Calculated properties

## Ag(001) in contact with WO₂(111)
r²SCAN+rVV10 results
work of separation: 1.18 J/m²
work of adhesion (at most twice the metal's surface energy): 1.18 J/m²
contact angle: 95 degrees
spacing: 2.03 Å

## BaPd(010) on Pd(111)
r²SCAN+rVV10 results
work of separation: 2.13 J/m²
shortest distance across: 2.66 Å
contact potential: -3.20 eV

## Au(111) in contact with WC-terminated W₂C(110)
r²SCAN+rVV10 results
work of separation: 2.77 J/m²
work of adhesion (at most twice the metal's surface energy): 2.45 J/m²
contact angle: 0 degrees
spacing: 1.73 Å

## R-3c LaAlO3(11-20) on Fm-3m Li2Se(110)
r²SCAN+rVV10 results
work of separation: 1.17 J/m²
shortest distance across: 1.82 Å
interface dipole: -0.14 eV

## TbMg(111) on ZnV₂O₆(201)
r²SCAN+rVV10 results
remark: this method failed a lab check: work of separation
work of separation: 5.00 J/m²

## NaO(10-10) on BaHCl(001)
r²SCAN+rVV10 results
work of separation: 0.70 J/m²
shortest distance across: 2.49 Å
interface dipole: -1.87 eV

## AgAlTe₂(110) on Al₅C₃N(0001)
r²SCAN+rVV10 results
work of separation: 0.37 J/m²
shortest distance across: 2.06 Å
interface dipole: 1.33 eV

## MgSiAs₂(101) on ZnSe(110)
r²SCAN+rVV10 results
work of separation: 0.72 J/m²
shortest distance across: 2.36 Å
interface dipole: -0.04 eV

## cubic C(100) on PtS(101)
r²SCAN+rVV10 results
work of separation: 2.41 J/m²
shortest distance across: 1.81 Å
interface dipole: -0.16 eV

## CdBr₂(0001) [4H polytype] on AgInS₂(101)
r²SCAN+rVV10 results
work of separation: 0.19 J/m²
shortest distance across: 3.36 Å
interface dipole: -0.17 eV

## V₃Sn(100) on Ca₄Bi₂O(001)
r²SCAN+rVV10 results
remark: this method failed a lab check: work of separation
work of separation: 1.73 J/m²

## I-42d ZnCN2(110) on Cmcm BaPdS2(110)
r²SCAN+rVV10 results
work of separation: 0.59 J/m²
shortest distance across: 2.47 Å
interface dipole: 1.97 eV

## TiO(20-1) on NbB(010)
r²SCAN+rVV10 results
work of separation: 3.10 J/m²
shortest distance across: 2.13 Å
contact potential: -1.47 eV

## ZrB₂(0001) on InSe(0001) (P-6m2)
r²SCAN+rVV10 results
remark: this method failed a lab check: work of separation
work of separation: 2.24 J/m²

## Cu(001) on K-ended KMgF3(001) (cubic perovskite structure)
r²SCAN+rVV10 results
remark: this method failed a lab check: a work of adhesion's change between two substrates
work of separation: 0.31 J/m²
work of adhesion (at most twice the metal's surface energy): 0.31 J/m²
contact angle: 148 degrees

## P-6m2 ZrTe(10-10) on C2/c CaGa4O7(110)
r²SCAN+rVV10 results
remark: this method failed a lab check: work of separation
work of separation: 0.55 J/m²

## I4/mmm Sr2TiO4(001) on Cmcm Sr2Ta2O7(010)
r²SCAN+rVV10 results
work of separation: 1.23 J/m²
shortest distance across: 2.45 Å
interface dipole: -1.17 eV

## Dy₂O₃(110) on Lu₂O₃(110)
r²SCAN+rVV10 results
work of separation: 3.43 J/m²
shortest distance across: 2.18 Å
interface dipole: -0.60 eV

## NbSe₂(0001) on LaZn₅(0001)
r²SCAN+rVV10 results
work of separation: 1.49 J/m²
shortest distance across: 2.48 Å
contact potential: 2.06 eV

## triclinic HfZrO₄(001) [baddeleyite (001)] on Sr₂Si(001)
r²SCAN+rVV10 results
work of separation: 1.23 J/m²
shortest distance across: 1.86 Å
interface dipole: 1.35 eV

## La₂O₂S(0001) on PbS(111)
r²SCAN+rVV10 results
work of separation: 0.49 J/m²
shortest distance across: 3.02 Å
interface dipole: -0.04 eV

## WC(11-20) on Cr₂AlC(0001)
r²SCAN+rVV10 results
work of separation: 5.78 J/m²
shortest distance across: 2.23 Å
contact potential: 0.02 eV

## Ge(110) on ScAlO₃(100)
r²SCAN+rVV10 results
work of separation: 0.99 J/m²
shortest distance across: 1.91 Å
interface dipole: 0.96 eV

## Sb₂Te₃(0001) on TmOI(001)
r²SCAN+rVV10 results
work of separation: 0.23 J/m²
shortest distance across: 4.07 Å
interface dipole: 0.10 eV